Crystal  System  Theory  Remark  Result
amorphous In-Ga-Zn oxide (In:Ga:Zn = 4:2:3)  O atom (bonded to 2 In and 1 Zn; 3.13 Å from the defect) at an O vacancy (charge +2; the missing O was bonded to 2 In, 1 Ga and 1 Zn; nearest metals In at 2.0 Å, Zn at 2.3 Å, Ga at 2.3 Å, In at 2.7 Å and In at 3.4 Å)  LAK on r²SCAN geometries  such values missed their lab check; a learned potential made the glass; the structure isn't a minimum in HSE06  ¹⁷O quadrupolar coupling constant C_Q 4.98 MHz
pristine TiN(100)  reaction [CH3O]* + Mo(PhEt)2 → [CH3O]Mo(PhEt)* + PhEt (Mo(PhEt)2 = bis(ethylbenzene)molybdenum) at a full inhibitor layer of trimethoxy(propyl)silane (bound by Si(nPr)(OMe)3 → SiC5H13O2* + CH3O*; 1.7 per nm²), less one molecule per cell,, 1.78 nm² supercell, gas pressure 10 Pa  transition-state theory on rev-vdW-DF2//r²SCAN+rVV10  not checked against measurements; from a constrained structure, not a true saddle; its electronic state is in doubt; with estimated vibrations  log10 of net reaction events per site per second at 150 °C, disregarding competing reactions -22.1; log10 of net reaction events per site per second at 250 °C, disregarding competing reactions -18.2; log10 of net reaction events per site per second at 350 °C, disregarding competing reactions -15.6
OH/H-terminated Si(100)-(2×1) (one of each per dimer, all OH on the same side of the dimer row)  Hf atom (bonded to 4 Cl, and to 2 O of the surface) of intact adsorbed HfCl4, at a coverage of 0.85/nm²  r²SCAN on r²SCAN+rVV10 geometries  -  Bader charge on Hf in the ground state 2.43 e
clean α-Al2O3(0001) surface  ordered monolayer of the amine C4H11N (R-NH2 → RNH2*, R = butyl), 3.41 molecules/nm², 2 per cell  optB88-vdW on rev-vdW-DF2 geometries  not checked against measurements  ΔE_rxn per molecule (vs uncoated surface + gas, negative if favourable) -2.23 eV
rock-salt magnesia  Ca on the Mg site, at the chemical-potential limit giving the lowest formation energy, Δμ(Ca) = -0.47 eV, Δμ(Mg) = 0 eV (elemental references)  r²SCAN with HSE06 band edges  not checked against measurements  defect formation energy of the 0 charge state for E_F at the valence band edge 1.09 eV; defect formation energy with E_F halfway between the VBM and CBM 1.09 eV
a-InGaZnO4 at a low density of 5.53 g/cm³  O atom (bonded to 1 In and 3 Zn at 1.92 to 2.13 Å), defect-free, melt-quenched sample 1  r²SCAN with semicore states  such values missed their lab check; a learned potential made the glass  ¹⁷O quadrupolar coupling constant C_Q -3.31 MHz
Mo(110) surface with a 1/2 ML (2×1) oxygen overlayer in threefold sites  N atom (bonded to H, N and C) of intact adsorbed benzotriazole, at a coverage of 0.89/nm²  r²SCAN ΔSCF on r²SCAN+rVV10 geometries  not checked against measurements  core-level N 1s binding-energy shift (relative to N bonded to H, C and N in gaseous benzotriazole, after adding the adsorbate-free surface's work function) -1.34 eV; initial-state part of the N 1s shift (relative to N bonded to H, C and N in gaseous benzotriazole, after adding the adsorbate-free surface's work function) 1.63 eV; final-state (screening) part of the N 1s shift (relative to N bonded to H, C and N in gaseous benzotriazole, after adding the adsorbate-free surface's work function) -2.97 eV
the Σ33 (225)[1-10] symmetric tilt grain boundary in fcc Au  -  r²SCAN + Landauer transport  this method missed its lab check; may include another fault beside the boundary; a lower structure may exist; may depend on the cell's size; the boundary changed form in its last relaxation  Sharvin-corrected specific resistance 0.137 fΩ m²; R̄ 10.7 %; Landauer conductance per unit cross-sectional area 0.7800 ×10¹⁵ S/m²
cleavage of the AlF2(CO)–F bond in gas-phase AlF3(CO)  -  r²SCAN-D4//ωB97X-D3(BJ)  not checked against measurements  0 K bond dissociation energy 6.55 eV
atomic H adsorbed on bare Ir(111)  coverage 0.98 per nm²  r²SCAN+rVV10  this method missed its lab check  E_ads (negative for stable adsorption) -2.87 eV; binding energy relative to ½ H2 (negative = more stable than ½ H2) -0.53 eV
[In(CH4N2O)(H2O)5]³⁺ in aqueous solution  octahedral, singlet, ligand bound by 1 carbonyl O; ligand, in any protonation state: urea  B3LYP-D4/C-PCM with no outer waters  -  O–H bond length for the most positively charged H 0.974 angstrom; zero point energy E_ZP 495.9 kJ mol⁻¹; coordination number of In 6
SrTiO3 (perovskite, 4 f.u. cell, 3 Ba in place of Sr)  lowest arrangement found, (110) film at +2% biaxial strain, space group Pm, pseudocubic axes a ≤ b, single domain at 0 K and fixed strain  PBEsol  the same calculation in r2SCAN+rVV10 missed its lab check; for one orientation of the dopants; the cell is polar, so this may be a frozen ferroelectric's response; omits the quantum motion that keeps real SrTiO3 non-polar  average total (electronic + ionic) dielectric constant 49.7; static ε_r perpendicular to the film surface 59.1; static dielectric constant along a 55.0; static permittivity ε_b 55.0; static relative permittivity along the c axis 39.1
amorphous oxide with a metal composition of In:Ga:Zn = 1:1:2  Zn atom (neighbours O at 1.92, 1.97, 2.05 and 2.05 Å; H at 1.70 Å; nearest metal In at 2.91 Å; 1.7 Å from the defect) at interstitial H (charge 0; as H on metal; nearest metals Zn at 1.7 Å, Ga at 2.0 Å, Zn at 2.3 Å, Ga at 2.5 Å and Ga at 3.4 Å)  r2SCAN  a learned potential made the glass; the structure isn't a minimum in HSE06; this form is never the stable one in HSE06  s-orbital spin population in the atom's PAW sphere -0.010 electrons; p-projected spin density integrated over the atomic PAW sphere -0.004 electrons; d-orbital spin population in the atom's PAW sphere 0.082 electrons
restructured pre-fluorinated w-ZnO(10-10) carrying F, after O-to-F exchange of 2.2 O nm⁻² at 2 F per O removed  simulation cell with a 1.34 nm² cross-section parallel to the surface  r²SCAN+rVV10  a rebuilt layer, which a real surface needn't reach  vacuum potential energy step change from the unmodified surface, relative to the deep-slab potential 0.13 eV
SiHCl3/Rh(211)  -  detailed balance with unit sticking on rev-vdW-DF2  this method missed its lab check on binding energies; some starts fell apart, so it may be short-lived  log10(k_des/s⁻¹) at 200 °C 6.7; log10(k_des/s⁻¹) at 300 °C 8.3; log10(k_des/s⁻¹) at 400 °C 9.4
the reaction WO2Cl2* + H* → WO2Cl* + HCl* on Si-terminated tetragonal WSi2(112)  -  rev-vdW-DF2  this method puts whole depositions too far uphill  ΔE_rxn (species adsorbed separately) 0.99 eV
transition state of the gas-phase oxygen transfer Ru(tmm)(CO)2 + N2O → RuO(tmm)(CO)2 + N2  triplet path; tmm: trimethylenemethane  ωB97X-D3(BJ)  -  d(N–O) of the breaking bond 1.35 angstrom; Mayer bond order (MBO) of the N–O bond being broken 0.89; interatomic distance R(Ru-O) of the incipient bond 2.22 angstrom; Mayer bond order (MBO) of the Ru–O bond being formed 0.52
β-silicon nitride  defect pair of Ge on the Si site and C on the N site, charge 0, spin 1/2, on the N site with 3 Si at a mean 1.73 Å, about Cs symmetry, nucleus: N with 2 Si at 1.72 Å and 1 Ge at 1.82 Å, 3.02 Å from the atom with the most spin, mean of 2 alike  HSE06  -  p-projected spin magnetization within the atom's PAW sphere 0.007 electrons
amorphous oxide with a metal composition of In:Ga:Zn = 1:2:1  Zn atom (neighbours O at 1.92, 1.96, 1.97 and 2.10 Å; nearest metal Ga at 2.89 Å; 4.57 Å from the defect) at an O vacancy (charge +1; the missing O was bonded to 1 In and 2 Ga; nearest metals Ga at 1.7 Å, In at 2.7 Å, Ga at 2.9 Å, Ga at 3.0 Å and Zn at 3.1 Å)  HSE06 on r²SCAN geometries  a learned potential made the glass; this form is never the stable one in HSE06  s-orbital spin population in the atom's PAW sphere 0.002 electrons; p-projected spin density integrated over the atomic PAW sphere 0.002 electrons; d-orbital spin population in the atom's PAW sphere 0.001 electrons
overlayer of CH3CH(CH3)O on Si-terminated C49-TiSi2(021) (a < c < b setting)  1.36 nm² of surface per periodic cell  RPBE//rev-vdW-DF2  not checked against measurements  adlayer formation energy per adsorbate at 5.2 nm⁻², from CH4(g), H2O(g) and H2(g) 2.68 eV; adlayer formation energy per adsorbate at 5.9 nm⁻², from CH4(g), H2O(g) and H2(g) 3.00 eV
isolated neutral He–Nb atom pair  lowest unrestricted SCF solution located  scalar-relativistic r²SCAN  -  ⟨S²⟩ value at R = 0.07 Å 8.75; ⟨S²⟩ value at R = 0.1 Å 8.75; ⟨S²⟩ value at R = 0.125 Å 8.75; ⟨S²⟩ value at R = 0.15 Å 8.75; ⟨S²⟩ value at R = 0.2 Å 8.75; ⟨S²⟩ value at R = 0.25 Å 8.75
gas-phase dissociative ionization e⁻ + Se(SiMe3)Cl → SeCl⁺ + SiMe3 + 2 e⁻  -  CCSD(T)//ωB97X-D3(BJ)  not checked against measurements  thermochemical threshold at 0 K 12.72 eV
dissociation of Mo(HCl)NCl* into MoNCl* and HCl* on Mo/N-terminated β-Mo2N(001)  -  RPBE//rev-vdW-DF2  -  E_TS − E_IS, with the adsorbed reactant as initial state 0.62 eV
a free-standing (100) film of 2 cation layers cut from cubic (fluorite, Fm-3m) CeO2  bare  HSE06 on r²SCAN+rVV10 geometries  not checked against measurements; it may have no barrier to the lower form; only metastable; the k-mesh can miss a band edge  ionisation energy on the higher-vacuum-level side 7.16 eV; E_vac − E_VBM at the surface with the lower E_vac 7.11 eV; E_vac − E_CBM at the surface with the higher vacuum level 3.70 eV; EA (lower-vacuum-level face) 3.65 eV; calculated band gap (counting any surface states) 3.5 eV